First-principles data

Crystal	Symmetry	Case	Functional	Remark	WF [eV]
CuRh4Zr5	P4/mmm	(110) slab, 4.6 Å film	DFT (PBEsol)	-	3.83
LaTiGe	P4/nmm	(100) surface, 4.1 Å film	PBEsol+SOC	-	2.88
TcCs2F6	P-3m1	(11-20) slab, 6.2 Å film	hybrid DFT (HSE06)	-	4.20
Al2Ti6C	Fm-3m	(111) slab, 18.9 Å film	DFT (r2SCAN)	doubtful	4.23